Simulation summary

With r2SCAN, we obtain for monoclinic BaSiP2O8 [C2/m] (-2.4% equibiaxial strain in (001)) (remark: doubtful) a hole eff. mass (directional harmonic avg.) of 2.232 m_0.